Simulation summary

Calculations on the reaction O-MoCl4* + H2O → O-MoCl3(OH)* + HCl (co-reactant's ligand exchange; following O-H* + MoCl5 → O-MoCl4* + HCl; the grafted Mo is bonded to one O of the surface) on hydroxylated α-cristobalite SiO$_{2}$(101) with 4.9 single silanols per nm² (1.63 nm² cell) with r2SCAN+rVV10 (remark: this method missed its lab check on barriers; a lower path may exist) yield an activation barrier (from the adsorbed state) of 1.02 eV, a transition-state energy (relative to the separated reactants) of -0.12 eV, a reverse barrier (from the adsorbed products) of 0.20 eV and an overall barrier (largest rise from any state to a later one, desorption included) of 1.30 eV.